We ran r2SCAN+rVV10 on the (1 1 -1) face of BiAu₃(NO₂)₄(NO₃)₁₆ (P-1, #2) and found that its surface energy is 0.24 J/m2.
We ran r2SCAN on the (111) surface of Ag4Cu4Al8Te15S (P1) and found that its surface energy is 0.38 J/m2.
When the (0 0 1) face of SrRu₃O₉ (P2₁/m, #11) is calculated with r2SCAN, the surface energy is 0.84 J/m2.
We ran r2SCAN+rVV10 on the (1 1 1) face of Si₂H₂S₃ (P-42₁c, #114) and found that its surface energy is 0.16 J/m2.
We ran r2SCAN on the (10-14) face of Hf₂AuAl₃ (R-3m, #166) and found that its surface energy is 1.89 J/m2.
We ran r2SCAN on the (1 0 0) face of ReTeSe (F-43m, #216) and found that its surface energy is 0.55 J/m2.
When the (1 1 1) face of AuV₄₇N₂₄ (Cm, #8) is calculated with r2SCAN, the surface energy is 2.49 J/m2.
We ran r2SCAN on the (0 0 1) face of TaPt₂ (Immm, #71) and found that its surface energy is 2.44 J/m2.
We ran r2SCAN on the (1 0 0) face of CuCr₂Se₄ (Fd-3m, #227) and found that its surface energy is 0.66 J/m2.
We ran r2SCAN+rVV10 on the (10-1) surface of HfMoSb4 (Cm) and found that its surface energy is 0.97 J/m2.
When the (11-20) face of SrAlGeH (P3m1, #156) is calculated with r2SCAN+rVV10, the surface energy is 1.10 J/m2.
When the (213) surface of CdI2 (I-42d) is calculated with r2SCAN+rVV10, the surface energy is 0.26 J/m2.
We ran PBEsol on the (0 0 1) face of Ti₆Ge₅ (Ibam, #72) and found that its surface energy is 1.86 J/m2.
We ran r2SCAN on the (0 0 1) face of NbWO₅ (C2/c, #15) and found that its surface energy is 0.64 J/m2.
When the (3 1 0) face of FePd₄ (I4/m, #87) is calculated with r2SCAN, the surface energy is 1.72 J/m2.
When the (1 1 0) face of Hf₈C₂O (C2/m, #12) is calculated with r2SCAN, the surface energy is 2.09 J/m2.